Computed values

crystal; space group; case; method; remark; static relative permittivity; expt.
CsBH4; F-43m; -; DFT (r2SCAN); -; 4.7; -
S2 Sc2 Te1; Immm; +4.5% biaxial strain in the (100) plane, other dimensions held; DFT-PBEsol; doubtful; 24.9; -
YTlSe2; P63/mmc; -1% biaxial strain in the (0001) plane; DFT (r2SCAN); -; 21.4; -
Cs3 Pd2 Rb1 Te4; C2; -; DFT (r2SCAN); doubtful; 9.8; -
Al4 As4 In1 Sb1; I-4m2; on the lattice of GaAl4As4Sb; DFT-PBEsol; doubtful; 12.5; -
Cu2 S3 Se1 Si1 Zn1; Cm; -; DFT-PBEsol; doubtful; 10.6; -
Al1 Ca1 Ga1 S4; Cmcm; -; DFT-PBEsol; -; 9.8; -
SrCa2O3; P-3m1; -; DFT-PBEsol; -; 16.9; -
CsNaZn2P2; P4mm; -; DFT-PBEsol; doubtful; 16.1; -
Ge1 Hf1 O8 Pb2; Cmm2; on the lattice of HfSn2GeO8; DFT (r2SCAN); -; 21.0; -
Br2 Cs3 F1 H1 Rb1; Pm; -; DFT-PBEsol; -; 11.6; -
Ag1 Cl4 In1; I-4; at 1.5 GPa; DFT-PBEsol; -; 6.3; -
tetragonal SrHfO3; I4/mcm; -; r2SCAN+D3(BJ)-ATM; -; 32.9; SrHfO3 (Pnma): static permittivity 31 (ceramic, at 1 MHz)
Cs1 F2 K1; R-3m; on the lattice of RbKF2; DFT-PBEsol; -; 6.6; -
Ga2 Se2 Te2 Zn1; C2; -; PBEsol+U+D3(BJ)-ATM; doubtful; 12.6; -
BaPtTeO6; P312; -; r2SCAN+D3(BJ); -; 9.2; -
H4 Se1 Y2; R-3m; -; DFT (r2SCAN); -; 16.4; -
Cs2 I4 Mg1; I4/mmm; -; r2SCAN+D3(BJ)-ATM; -; 7.7; -
lithium hydrogen sulfide; Ama2; -; r2SCAN+D4; -; 4.9; -
zinc-blende ZnS; -; +2% uniaxial strain along [001]; DFT-PBEsol; -; 9.0; unstrained ZnS (sphalerite, F-43m): static permittivity 8.3 (at 10^12 Hz)
As1 B2 P1; P-4m2; at 16 GPa; SOGGA11; doubtful; 10.1; -
Li2SiS3; Cmc21; -; r2SCAN+D3(BJ)-ATM; -; 6.6; -
Li2AgBiBr6; R3; +3% biaxial strain in the (0001) plane, other dimensions held; DFT-PBEsol; -; 17.7; -
B2 In1 N4 Sc1; I-42m; -; DFT-PBEsol; -; 16.4; -